formula & case & method & remark & result \\
\hline
BPSG with an atomic ratio B:P:Si = 3:2:14 (modeled as Si28B6P4O75) & reaction B-O + H2 → B-H + H-O of one molecule with one B-O bond, at one 1.37 Å bond picked as typical, with the attacked B bonded to 3 O, and the leaving O to 1 B and 1 Si at an angle of 138° to the bond, with the molecule beside it, before it reacts & r²SCAN+rVV10 & the glass is a bond-switching model & internuclear distance r between the attacked boron and the leaving oxygen 1.37 Å; internuclear distance r between the target boron and the molecule's hydrogen atom that attacks it 2.87 Å; distance d(H–H) between the molecule's attacking atom and the atom being transferred 0.75 Å; distance between the leaving O and the transferred H 3.55 Å \\
borosilicate glass with a 4:15 molar ratio of boron to silicon (model composition Si30B8O72) & reaction B-O + H2O → B-OH + H-O of one molecule with one B-O bond, at one 1.37 Å bond picked as typical, with the attacked B bonded to 3 O, and the leaving O to 1 B and 1 Si at an angle of 130° to the bond, in the product & r²SCAN+rVV10 & the glass is a bond-switching model & internuclear distance r between the attacked boron and the leaving oxygen 2.63 Å; B···O separation of the attacked centre and the guest molecule's O 1.36 Å; d(O_molecule–H_transferred) 3.11 Å; distance between the leaving O and the transferred H 0.97 Å \\